Computed values

At the r2SCAN level, a neutral Yb vacancy in YbHg (Pm-3m) (32-atom cell) (remark: doubtful: the average over energy may be far from the value at the Fermi level itself, and can even change the other way) shows a density of states within about 0.4 eV of the Fermi level of 5.154 states/eV per atom.
At the HSE06 level, Zr3CuN (Cmcm) shows a calculated band gap of 0.0 eV.
According to r2SCAN+rVV10, a (110) slab of NiMoO4 (nickel molybdate) (Cmcm) (film thickness 4.7 Å) has an ionization energy of 7.4 eV.
At the r2SCAN level, Sc4ZrPd5 (101) (P4/mmm) (film thickness 9.5 Å) shows a work function of 3.7 eV.